Computed values

Within PBEsol, a two-dimensional structure of ZrNCl (zirconium nitride chloride) (both in-plane lattice constants changed by -1.2%) is found to have a frequency of the lowest Γ-point optical mode (negative values denote imaginary frequencies) of 66.11 cm⁻¹.